At the DD-r2SCAN level, a complex of an oxygen substitutional on nitrogen and an aluminum substitutional on silicon in β-Si₃N₄ (N site, CN = 3 (Si), d_avg = 1.73 Å, M = 1 μB (q = -1), 0 μB (q = -2)) (remark: one charge is never the lowest (negative U); the pair isn't bound at some charges; such barriers missed their lab check, and real ones can be far lower) shows a classical electron trapping barrier from configuration-coordinate potential energy curves, defect charge -1 before capture of 0.09 eV, a Marcus activation energy for electron capture by the defect in charge state -1 of 0.09 eV and a Marcus hole-capture barrier, q = -2 of 2.33 eV. According to DD-r2SCAN, a complex of an oxygen vacancy defect and a beryllium substitutional on gallium in β-Ga₂O₃ (mean bond lengths 1.84 Å to the 4 O neighbours of the Ga site and 1.91 Å to the 3 Ga neighbours of the O site, net magnetization 1 μB at charge 0 and 0 μB at charge -1, metastable configuration of charge -1) (remark: one charge is never the lowest (negative U); the host also self-traps holes; such barriers missed their lab check, and real ones can be far lower) has a classical hole-capture energy barrier from the crossing of the configuration-coordinate curves, initial charge -1 of 1.40 eV. According to HISS, a strontium substitutional on hafnium in HfZrO₄ (hafnium zirconium oxide) [Pc] (M_tot = 0 μ_B at q = 0, M_tot = 1 μ_B at q = -1) (remark: a lower electronic state was found; one charge is never the lowest (negative U); the host also self-traps holes; such barriers missed their lab check, and real ones can be far lower) has a classical hole-capture energy barrier from the crossing of the configuration-coordinate curves, initial charge -1 of 0.23 eV. According to DD-r2SCAN, a vanadium substitutional on magnesium in rock-salt MgO (M_tot = 1 μ_B at q = +2, M_tot = 2 μ_B at q = +1) (remark: from an extrapolated curve; such barriers missed their lab check, and real ones can be far lower) has a classical hole-capture energy barrier from the crossing of the configuration-coordinate curves, initial charge +1 of 0.21 eV. According to DD-r2SCAN, Mn on Zr's site in monoclinic ZrO2 [P21/c] (net spin 3 μB at charge 0 and 4 μB at charge -1) (remark: the host also self-traps holes; from an extrapolated curve; such barriers missed their lab check, and real ones can be far lower) has a classical hole-capture energy barrier from the crossing of the configuration-coordinate curves, initial charge -1 of 0.24 eV. At the HISS level, a tantalum substitutional on aluminum in wurtzite AlN [P6₃mc] (M_tot = 1 μ_B at q = +1, M_tot = 2 μ_B at q = 0) (remark: the carrier changes its orbital on the way; such barriers missed their lab check, and real ones can be far lower) shows a classical electron trapping barrier from configuration-coordinate potential energy curves, defect charge +1 before capture of 0.60 eV and a Marcus activation energy for electron capture by the defect in charge state +1 of 0.48 eV. According to HSE06, a complex of nitrogen at an interstitial site and a nitrogen substitutional on carbon in 4H-SiC (quasi-cubic (k) C site, total magnetic moment 1 μB for q = +1 and 0 μB for q = 0, metastable configuration for q = 0) (remark: it has rearranged away from the named sites; the carrier changes its orbital on the way; from an extrapolated curve; such barriers missed their lab check, and real ones can be far lower) has a classical hole-capture energy barrier from the crossing of the configuration-coordinate curves, initial charge 0 of 0.01 eV. At the DD-r2SCAN level, a vanadium substitutional on titanium in tetragonal SrTiO₃ [I4/mcm] (M_tot = 0 μ_B at q = +1, M_tot = 1 μ_B at q = 0) (remark: depends on the cell's size; may include a distortion of the host itself; from an extrapolated curve; such barriers missed their lab check, and real ones can be far lower) shows a classical electron trapping barrier from configuration-coordinate potential energy curves, defect charge +1 before capture of 0.07 eV. According to HISS, As on O's site in wurtzite ZnO [P63mc] (net spin 1 μB at charge +2 and 2 μB at charge +1, in a metastable form at charge +2) (remark: one charge is never the lowest (negative U); a lower electronic state was found; such barriers missed their lab check, and real ones can be far lower) has a classical electron trapping barrier from configuration-coordinate potential energy curves, defect charge +2 before capture of 1.69 eV, a Marcus activation energy for electron capture by the defect in charge state +2 of 1.50 eV, a classical hole-capture energy barrier from the crossing of the configuration-coordinate curves, initial charge +1 of 0.00 eV and a Marcus hole-capture barrier, q = +1 of 0.00 eV. At the HISS level, a copper substitutional on germanium in rutile GeO₂ [P4₂/mnm] (M_tot = 2 μ_B at q = -1, M_tot = 1 μ_B at q = -2) (remark: from an extrapolated curve; such barriers missed their lab check, and real ones can be far lower) shows a classical electron trapping barrier from configuration-coordinate potential energy curves, defect charge -1 before capture of 0.47 eV. According to HSE06, a complex of a nitrogen vacancy defect and an aluminum substitutional on gallium in wurtzite GaN (M_tot = 1 μ_B at q = +2, M_tot = 0 μ_B at q = +1) (remark: one charge is never the lowest (negative U); the pair isn't bound at some charges; from an extrapolated curve; such barriers missed their lab check, and real ones can be far lower) has a classical electron trapping barrier from configuration-coordinate potential energy curves, defect charge +2 before capture of 0.87 eV. At the HSE06 level, Zn on B's site in BN [F-43m] (net spin 2 μB at charge +1 and 1 μB at charge 0) (remark: such barriers missed their lab check, and real ones can be far lower) shows a classical hole-capture energy barrier from the crossing of the configuration-coordinate curves, initial charge 0 of 0.02 eV and a Marcus hole-capture barrier, q = 0 of 0.02 eV. At the DD-r2SCAN level, Hg on Sn's site in rutile SnO2 [P42/mnm] (net spin 1 μB at charge +1 and 2 μB at charge 0) (remark: from an extrapolated curve; such barriers missed their lab check, and real ones can be far lower) shows a classical hole-capture energy barrier from the crossing of the configuration-coordinate curves, initial charge 0 of 0.01 eV. At the HSE06 level, N on O's site in Cu2O [Pn-3m] (net spin 1 μB at charge 0 and 0 μB at charge -1) (remark: from an extrapolated curve; such barriers missed their lab check, and real ones can be far lower) shows a classical hole-capture energy barrier from the crossing of the configuration-coordinate curves, initial charge -1 of 1.14 eV. According to r2SCAN, C on O's site next to Si on Hf's site in monoclinic HfO2 [P21/c] (on the O site with 4 Hf neighbours at a mean 2.20 Å, net spin 0 μB at charge +2 and 1 μB at charge +1, in a metastable form at charge +2) (remark: it has rearranged away from the named sites; one charge is never the lowest (negative U); such barriers missed their lab check, and real ones can be far lower) has a classical electron trapping barrier from configuration-coordinate potential energy curves, defect charge +2 before capture of 0.82 eV and a Marcus activation energy for electron capture by the defect in charge state +2 of 0.73 eV. According to r2SCAN, a complex of carbon at an interstitial site and substitutional nitrogen in diamond cubic Si [Fd-3m] (M_tot = 1 μ_B at q = 0, M_tot = 0 μ_B at q = -1) (remark: such barriers missed their lab check, and real ones can be far lower) has a classical electron trapping barrier from configuration-coordinate potential energy curves, defect charge 0 before capture of 0.01 eV, a Marcus activation energy for electron capture by the defect in charge state 0 of 0.01 eV and a Marcus hole-capture barrier, q = -1 of 0.62 eV. At the DD-r2SCAN level, a rhodium substitutional on indium in bixbyite In₂O₃ (In site, CN = 6 (O), d_avg = 2.18 Å, M = 1 μB (q = +1), 0 μB (q = 0)) (remark: the host also self-traps holes; such barriers missed their lab check, and real ones can be far lower) shows a classical hole-capture energy barrier from the crossing of the configuration-coordinate curves, initial charge 0 of 0.57 eV and a Marcus hole-capture barrier, q = 0 of 0.44 eV. At the HISS level, a complex of a zinc vacancy defect and a nitrogen substitutional on oxygen in InGaZnO₄ (indium gallium zinc oxide) [P2/m] (ordered cation arrangement, at the O site with 2 Ga and 2 Zn nearest neighbours, mean distance 2.03 Å, net magnetization 0 μB in charge state -1 and 1 μB in charge state -2, metastable structure in charge state -1) (remark: one charge is never the lowest (negative U); a lower electronic state was found; such barriers missed their lab check, and real ones can be far lower) shows a classical electron trapping barrier from configuration-coordinate potential energy curves, defect charge -1 before capture of 0.81 eV, a Marcus activation energy for electron capture by the defect in charge state -1 of 1.06 eV, a classical hole-capture energy barrier from the crossing of the configuration-coordinate curves, initial charge -2 of 0.01 eV and a Marcus hole-capture barrier, q = -2 of 0.00 eV. At the HSE06 level, a complex of substitutional phosphorus and substitutional carbon in diamond-cubic Ge [Fd-3m] (M_tot = 0 μ_B at q = +1, M_tot = 1 μ_B at q = 0) (remark: a lower electronic state was found; the pair isn't bound at some charges; the carrier changes its orbital on the way; one vibration describes it poorly; such barriers missed their lab check, and real ones can be far lower) shows a classical hole-capture energy barrier from the crossing of the configuration-coordinate curves, initial charge 0 of 0.14 eV. According to HISS, a complex of an oxygen vacancy defect and a lanthanum substitutional on aluminum in corundum (Al₂O₃) (M_tot = 1 μ_B at q = +1, M_tot = 0 μ_B at q = 0) (remark: such barriers missed their lab check, and real ones can be far lower) has a classical electron trapping barrier from configuration-coordinate potential energy curves, defect charge +1 before capture of 1.24 eV and a Marcus activation energy for electron capture by the defect in charge state +1 of 1.07 eV. According to HSE06, a ruthenium substitutional on titanium in rutile (TiO₂) (M_tot = 1 μ_B at q = +3, M_tot = 2 μ_B at q = +2) (remark: depends on the cell's size; from an extrapolated curve; such barriers missed their lab check, and real ones can be far lower) has a classical electron trapping barrier from configuration-coordinate potential energy curves, defect charge +3 before capture of 1.89 eV and a Marcus activation energy for electron capture by the defect in charge state +3 of 1.58 eV. According to HISS, a nitrogen substitutional on oxygen in Hf1 O4 Si1 [I4₁/amd] (M_tot = 1 μ_B at q = +4, M_tot = 2 μ_B at q = +3) (remark: it has rearranged away from the named sites; the same atoms are lower as another defect; one charge is never the lowest (negative U); the spin is unsure; one vibration describes it poorly; such barriers missed their lab check, and real ones can be far lower) has a classical hole-capture energy barrier from the crossing of the configuration-coordinate curves, initial charge +3 of 0.69 eV. According to HISS, a zinc vacancy defect in zinc-blende ZnS [F-43m] (M_tot = 1 μ_B at q = -1, M_tot = 0 μ_B at q = -2) (remark: one charge is never the lowest (negative U); from an extrapolated curve; such barriers missed their lab check, and real ones can be far lower) has a classical hole-capture energy barrier from the crossing of the configuration-coordinate curves, initial charge -2 of 0.43 eV. According to r2SCAN, Ge on C's site next to Mg on C's site in C [Fd-3m] (net spin 1 μB at charge +1 and 0 μB at charge 0) (remark: it has rearranged away from the named sites; from an extrapolated curve; such barriers missed their lab check, and real ones can be far lower) has a classical hole-capture energy barrier from the crossing of the configuration-coordinate curves, initial charge 0 of 0.16 eV and a Marcus hole-capture barrier, q = 0 of 0.14 eV.